| Crystal | Method | Remark | Refractive index at 1550 nm |
|---|---|---|---|
| a-Ge23Te39Se38 | r2SCAN with HSE06's shift | a learned potential made the glass | 3.125 |
| a-Ge24Se39Te37 | r2SCAN with HSE06's shift | a learned potential made the glass | 3.130 |
| a-Ge17Te45Se38 | r2SCAN with HSE06's shift | a learned potential made the glass | 3.536 |
| a-As42Ge18Te40 | r2SCAN with HSE06's shift | a learned potential made the glass | 3.861 |
| a-Ge47S32Se21 | r2SCAN with HSE06's shift | a learned potential made the glass | 2.992 |
| a-As5Se95 | r2SCAN with HSE06's shift | a learned potential made the glass | 2.645 |
| a-Ge21As9Se61Te9 | r2SCAN with HSE06's shift | a learned potential made the glass | 2.619 |
| a-As31Ge31S38 | r2SCAN with HSE06's shift | a learned potential made the glass | 3.045 |
| a-Sb51S36Se13 | r2SCAN with HSE06's shift | a learned potential made the glass | 3.507 |
| a-Ge33Te49S18 | r2SCAN with HSE06's shift | a learned potential made the glass | 3.754 |
| amorphous Ge28Ga17Se55 | r2SCAN with HSE06's shift | a learned potential made the glass | 3.058 |
| amorphous Ge9In6Se66Te19 | r2SCAN with HSE06's shift | a learned potential made the glass | 3.083 |
| a-As31Ga18Se51 | r2SCAN with HSE06's shift | a learned potential made the glass | 2.861 |
| a-Ge19As17Se64 | r2SCAN with HSE06's shift | a learned potential made the glass | 2.521 |
| a-Si43Sb20Se31Te6 | r2SCAN with HSE06's shift | a learned potential made the glass | 3.376 |
| amorphous Sb6Te85Se9 | r2SCAN with HSE06's shift | a learned potential made the glass | 4.884 |
| amorphous Ge27Te37Se26S10 | r2SCAN with HSE06's shift | a learned potential made the glass | 3.298 |
| a-Ge28Se39Te33 | r2SCAN with HSE06's shift | a learned potential made the glass | 3.176 |
| a-Sb43Ga17Ge10S30 | r2SCAN with HSE06's shift | a learned potential made the glass | 4.632 |
| a-Ge50Se50 | r2SCAN with HSE06's shift | a learned potential made the glass | 3.547 |
| amorphous Sn11Te89 | r2SCAN with HSE06's shift | a learned potential made the glass | 5.413 |
| a-As21Ge21Se30S28 | r2SCAN with HSE06's shift | a learned potential made the glass | 2.499 |
| a-As44Ga20Se36 | r2SCAN with HSE06's shift | a learned potential made the glass | 3.150 |
| a-Ge45Te35Se20 | r2SCAN with HSE06's shift | a learned potential made the glass | 4.401 |
| a-P13As7Se80 | r2SCAN with HSE06's shift | a learned potential made the glass | 2.672 |
| a-Ge28S43Te22Se7 | r2SCAN with HSE06's shift | a learned potential made the glass | 2.543 |
| a-Ge40As22Te38 | r2SCAN with HSE06's shift | a learned potential made the glass | 4.458 |
| a-Ga19As10S71 | r2SCAN with HSE06's shift | a learned potential made the glass | 2.283 |
| a-Ge34Sb12Se54 | r2SCAN with HSE06's shift | a learned potential made the glass | 3.232 |
| a-Ge18In16Te35S31 | r2SCAN with HSE06's shift | a learned potential made the glass | 3.375 |
| a-Ge32Te35S33 | r2SCAN with HSE06's shift | a learned potential made the glass | 3.317 |
| a-Ge10Sb9Te76S5 | r2SCAN with HSE06's shift | a learned potential made the glass | 4.658 |